Simulation summary

crystal & case & theory & remark & transition-state energy relative to the adsorbed reactant [eV] \\
\hline
reaction Ni(tmeda)Cl* → Ni(tmeda)* + Cl* on Al-terminated NiAl(100) & tmeda: tetramethylethylenediamine & optB88-vdW//rev-vdW-DF2 & the same calculation in rev-vdW-DF2 missed its lab check & 0.16 \\